According to LAK on r²SCAN geometries, a Zn atom (neighbours O at 1.93, 1.95 and 1.98 Å; H at 1.64 Å; nearest metal In at 2.82 Å; 1.64 Å from the defect) at interstitial H (charge -1; as H on metal; nearest metals Zn at 1.6 Å, In at 2.0 Å, Zn at 2.8 Å, Zn at 3.5 Å and Zn at 3.6 Å) in amorphous oxide with a metal composition of In:Ga:Zn = 2:1:2 (remark: such values missed their lab check; a learned potential made the glass; usually not the lowest form at this charge) has a ⁶⁷Zn quadrupolar coupling constant C_Q of -18.5 MHz and an asymmetry parameter η of the electric field gradient tensor of 0.82.

According to r2SCAN meta-GGA, a Zn atom (bonded to 4 O; 3.87 Å from the defect) at an O vacancy (charge 0; the missing O was bonded to 1 In and 2 Zn; nearest metals Zn at 1.7 Å, Zn at 1.7 Å, In at 2.5 Å, Ga at 3.6 Å and Zn at 3.6 Å) in InGaZnO4 (amorphous, quench rate = 270 K/ps) (remark: such values missed their lab check; a learned potential made the glass) has a ⁶⁷Zn quadrupolar coupling constant C_Q of 28.2 MHz and an asymmetry parameter η of the electric field gradient tensor of 0.17.

According to LAK on r²SCAN geometries, a Zn atom (bonded to 4 O; 3.77 Å from the defect) at an O vacancy (charge +2; the missing O was bonded to 4 Zn; nearest metals Zn at 2.1 Å, Zn at 2.5 Å, Zn at 2.6 Å, Zn at 2.7 Å and Zn at 3.7 Å) in a-In-Zn-O (cation ratio In:Zn = 1:5) (remark: such values missed their lab check; a learned potential made the glass; includes a lasting rearrangement of the glass) has a ⁶⁷Zn quadrupolar coupling constant C_Q of 16.2 MHz.

According to r2SCAN meta-GGA, a Zn atom (bonded to 4 O; 3.98 Å from the defect) at interstitial H (charge +1; as a hydroxyl; nearest metals In at 2.7 Å, Ga at 2.9 Å, In at 2.9 Å, Ga at 3.2 Å and Ga at 3.3 Å) in amorphous oxide with a metal composition of In:Ga:Zn = 1:2:1 (remark: such values missed their lab check; a learned potential made the glass; includes a lasting rearrangement of the glass; the sign means little, as η is near 1) has a ⁶⁷Zn quadrupolar coupling constant C_Q of 13.1 MHz and an asymmetry parameter η of the electric field gradient tensor of 0.91.

At the r2SCAN meta-GGA level, a Zn atom (bonded to 4 O; 3.90 Å from the defect) at interstitial H (charge -1; as a hydroxyl; nearest metals Zn at 2.7 Å, In at 2.7 Å, In at 2.8 Å, Zn at 2.8 Å and In at 3.0 Å) in a-In-Zn-O (cation ratio In:Zn = 1:1) (remark: such values missed their lab check; a learned potential made the glass; it may ionize in a larger cell; metals trap two of the electrons, and in HSE06 such forms are almost never as stable as charge +1; includes a lasting rearrangement of the glass) shows a ⁶⁷Zn quadrupolar coupling constant C_Q of 23.9 MHz and an asymmetry parameter η of the electric field gradient tensor of 0.60.

At the r2SCAN meta-GGA level, a Zn atom (bonded to 4 O; 3.84 Å from the defect) at an O vacancy holding two H (charge 0; as two H on metals; the missing O was bonded to 1 Ga and 2 Zn; nearest metals Zn at 1.8 Å, Zn at 1.9 Å, Ga at 2.4 Å, Zn at 3.3 Å and Ga at 3.3 Å) in amorphous oxide with a metal composition of In:Ga:Zn = 1:1:4 (remark: such values missed their lab check; a learned potential made the glass) shows a ⁶⁷Zn quadrupolar coupling constant C_Q of 16.2 MHz and an asymmetry parameter η of the electric field gradient tensor of 0.84.

According to r2SCAN meta-GGA, a Zn atom (bonded to 4 O; 3.84 Å from the defect) at an O vacancy (charge 0; the missing O was bonded to 1 In, 1 Ga and 2 Zn; nearest metals Zn at 1.6 Å, In at 1.9 Å, Zn at 2.3 Å, Ga at 2.5 Å and Zn at 3.2 Å) in amorphous oxide with a metal composition of In:Ga:Zn = 1:1:2 (remark: such values missed their lab check; a learned potential made the glass; it may ionize in a larger cell; includes a lasting rearrangement of the glass; the sign means little, as η is near 1) has a ⁶⁷Zn quadrupolar coupling constant C_Q of 20.3 MHz and an asymmetry parameter η of the electric field gradient tensor of 0.95.

At the HSE06 on r²SCAN geometries level, a Zn atom (bonded to 4 O; 3.00 Å from the defect) at an O vacancy holding one H (charge +1; as H on metal; the missing O was bonded to 2 In and 2 Zn; nearest metals Zn at 1.8 Å, In at 2.2 Å, In at 2.4 Å, Zn at 2.6 Å and Zn at 3.0 Å) in a-In-Zn-O (cation ratio In:Zn = 1:3) (remark: such values missed their lab check; a learned potential made the glass) shows a ⁶⁷Zn quadrupolar coupling constant C_Q of 23.5 MHz.

At the r2SCAN meta-GGA level, a Zn atom (bonded to 4 O; 3.55 Å from the defect) at an O vacancy (charge 0; the missing O was bonded to 1 Ga and 2 Zn; nearest metals Ga at 1.5 Å, Zn at 1.6 Å, Zn at 2.0 Å, Ga at 3.1 Å and Zn at 3.6 Å) in a-Ga-Zn-O (cation ratio Ga:Zn = 1:2) (remark: such values missed their lab check; a learned potential made the glass) shows a ⁶⁷Zn quadrupolar coupling constant C_Q of -13.7 MHz and an asymmetry parameter η of the electric field gradient tensor of 0.61.

According to r2SCAN meta-GGA, a Zn atom (bonded to 4 O; 2.89 Å from the defect) at interstitial H (charge -1; as a hydroxyl; nearest metals Zn at 2.4 Å, Zn at 2.4 Å, Zn at 2.6 Å, In at 2.6 Å and In at 2.7 Å) in amorphous oxide with a metal composition of In:Ga:Zn = 3:1:2 (remark: such values missed their lab check; a learned potential made the glass; it may ionize in a larger cell; metals trap two of the electrons, and in HSE06 such forms are almost never as stable as charge +1; the sign means little, as η is near 1) has a ⁶⁷Zn quadrupolar coupling constant C_Q of 24.4 MHz and an asymmetry parameter η of the electric field gradient tensor of 0.99.

According to r²SCAN with semicore states, a Zn atom (bonded to 4 O at 1.95 to 1.98 Å) in amorphous oxide with a metal composition of In:Ga:Zn = 2:2:1 (pristine structure from quench run 5) (remark: such values missed their lab check; a learned potential made the glass) has a ⁶⁷Zn quadrupolar coupling constant C_Q of 11.6 MHz.

At the r2SCAN meta-GGA level, a Zn atom (bonded to 4 O; 3.70 Å from the defect) at an O vacancy (charge 0; the missing O was bonded to 2 In and 2 Zn; nearest metals In at 1.4 Å, Zn at 2.2 Å, Zn at 2.6 Å, Zn at 2.6 Å and In at 2.7 Å) in amorphous oxide with a metal composition of In:Ga:Zn = 5:1:6 (remark: such values missed their lab check; a learned potential made the glass) shows a ⁶⁷Zn quadrupolar coupling constant C_Q of 14.9 MHz and an asymmetry parameter η of the electric field gradient tensor of 0.39.

At the HSE06 on r²SCAN geometries level, a Zn atom (bonded to 4 O; 3.64 Å from the defect) at interstitial H (charge -1; as H on metal; nearest metals Zn at 1.7 Å, In at 2.0 Å, In at 3.0 Å, Zn at 3.1 Å and In at 3.5 Å) in amorphous In-Ga-Zn oxide (In:Ga:Zn = 5:1:3) (remark: such values missed their lab check; a learned potential made the glass; usually not the lowest form at this charge) shows a ⁶⁷Zn quadrupolar coupling constant C_Q of 28.0 MHz.

According to LAK on r²SCAN geometries, a Zn atom (bonded to 4 O at 1.92 to 2.32 Å) in a-Ga-Zn-O (cation ratio Ga:Zn = 1:1) (pristine structure from quench run 2) (remark: such values missed their lab check; a learned potential made the glass) has a ⁶⁷Zn quadrupolar coupling constant C_Q of 38.3 MHz.

At the HSE06 on r²SCAN geometries level, a Zn atom (bonded to 4 O; 3.95 Å from the defect) at an O vacancy holding one H (charge -1; as H on metal; the missing O was bonded to 1 In, 1 Ga and 1 Zn; nearest metals In at 2.2 Å, In at 2.6 Å, Ga at 3.3 Å, Zn at 3.6 Å and Ga at 3.8 Å) in amorphous In-Ga-Zn oxide (In:Ga:Zn = 2:1:1) (remark: such values missed their lab check; a learned potential made the glass; it may ionize in a larger cell; metals trap two of the electrons, and in HSE06 such forms are almost never as stable as charge +1; includes a lasting rearrangement of the glass) shows a ⁶⁷Zn quadrupolar coupling constant C_Q of 28.7 MHz.

At the r2SCAN meta-GGA level, a Zn atom (bonded to 4 O at 1.87 to 2.14 Å) in amorphous oxide with a metal composition of In:Ga:Zn = 1:3:6 (pristine structure from quench run 2) (remark: such values missed their lab check; a learned potential made the glass) shows a ⁶⁷Zn quadrupolar coupling constant C_Q of -31.0 MHz and an asymmetry parameter η of the electric field gradient tensor of 0.81.

At the HSE06 on r²SCAN geometries level, a Zn atom (bonded to 4 O; 2.43 Å from the defect) at interstitial H (charge +1; as a hydroxyl; nearest metals Zn at 2.4 Å, In at 2.5 Å, In at 2.6 Å, In at 2.7 Å and In at 2.7 Å) in amorphous oxide with a metal composition of In:Ga:Zn = 4:1:1 (remark: such values missed their lab check; a learned potential made the glass) shows a ⁶⁷Zn quadrupolar coupling constant C_Q of -18.3 MHz.

According to HSE06 on r²SCAN geometries, a Zn atom (bonded to 4 O; 2.88 Å from the defect) at an O vacancy holding two H (charge 0; as two H on metals; the missing O was bonded to 4 Zn; nearest metals Zn at 1.7 Å, Zn at 1.8 Å, Zn at 2.8 Å, Zn at 2.9 Å and Zn at 3.7 Å) in amorphous Ga-Zn oxide (Ga:Zn = 1:5) (remark: such values missed their lab check; a learned potential made the glass) has a ⁶⁷Zn quadrupolar coupling constant C_Q of 38.4 MHz.

At the r2SCAN meta-GGA level, a Zn atom (bonded to 5 O at 1.90 to 2.40 Å) in amorphous oxide with a metal composition of In:Ga:Zn = 3:1:1 (pristine structure from quench run 4) (remark: such values missed their lab check; a learned potential made the glass) shows a ⁶⁷Zn quadrupolar coupling constant C_Q of 19.0 MHz and an asymmetry parameter η of the electric field gradient tensor of 0.45.

According to LAK on r²SCAN geometries, a Zn atom (bonded to 4 O; 3.22 Å from the defect) at an O vacancy holding two H (charge 0; as two H on metals; the missing O was bonded to 2 In and 2 Ga; nearest metals Ga at 1.7 Å, Ga at 2.2 Å, In at 2.4 Å, In at 2.4 Å and Zn at 3.6 Å) in amorphous oxide with a metal composition of In:Ga:Zn = 4:2:3 (remark: such values missed their lab check; a learned potential made the glass) has a ⁶⁷Zn quadrupolar coupling constant C_Q of 23.8 MHz.

At the r2SCAN meta-GGA level, a Zn atom (bonded to 4 O at 1.88 to 2.08 Å) in a-In-Zn-O (cation ratio In:Zn = 2:1) (pristine structure from quench run 2) (remark: such values missed their lab check; a learned potential made the glass) shows a ⁶⁷Zn quadrupolar coupling constant C_Q of 32.0 MHz and an asymmetry parameter η of the electric field gradient tensor of 0.10.

At the HSE06 on r²SCAN geometries level, a Zn atom (bonded to 5 O; to 4 O without the defect; 3.94 Å from the defect) at an O vacancy holding two H (charge +2; as one H on metal and a hydroxyl; the missing O was bonded to 1 In and 2 Ga; nearest metals Ga at 1.6 Å, Ga at 2.0 Å, In at 2.6 Å, Ga at 3.2 Å and Ga at 3.3 Å) in amorphous oxide with a metal composition of In:Ga:Zn = 1:4:1 (remark: such values missed their lab check; a learned potential made the glass) shows a ⁶⁷Zn quadrupolar coupling constant C_Q of -22.1 MHz.